First-principles data

Task: estimate the LDA result for the (11-20) facet of AlGaP2 [#156] (slab thickness = 3.8 Å).
Answer: surface energy 0.8 J/m²

Task: estimate the PBEsol result for the (0 1 0) facet of MoWGeSi3 [#38] (slab thickness = 9.1 Å).
Answer: work function 4.4 eV

Task: estimate the MACE-MPA-0 (machine-learned potential) result for Zn2SrBaO2S2 [#38].
Answer: shear modulus (Hill average) 35.23 GPa, Young's modulus (Hill average) 88.74 GPa, highest zone-centre vibration of the computed cell 571.6 cm⁻¹ and energy of mixing from SrZnOS and BaZnOS in the Cmcm structure 6.196 meV/atom

Q: What does PBE+D3(BJ) give for the (11-20) facet of ZnCdMg2O4 [#156] (slab thickness = 8.2 Å) (remark: doubtful: it includes the strain energy of another functional's geometry)?
A: The surface energy is 1.3 J/m².